First-principles data

When Ir8Ru (space group No. 139) ([100] axis strained uniaxially by +1.5%) is calculated with DFT (r2SCAN), the density of states within about 0.2 eV of the Fermi level is 0.824 states/eV per atom, the energy relative to the unstrained cell is 5.751 meV/atom and the uniaxial stress, positive in tension is 8.477 GPa.

When InO3P (space group No. 62) is calculated with DFT (r2SCAN), the electron effective mass is 1.82 m_e.

When SiF4 (space group C2/c) is calculated with HSE06+D3, the electron effective mass is 0.64 m_e.

When Ba3Sn2Ge2 (space group Immm) is calculated with DFT (r2SCAN), the density is 5.458 g/cm³, the mean distance to the nearest neighbour is 3.095 Å, the lattice constant a is 4.446 Å, the lattice constant b is 5.209 Å, the lattice constant c is 20.88 Å and the mean distance from the Sn site to its 3 nearest neighbours is 2.830 Å.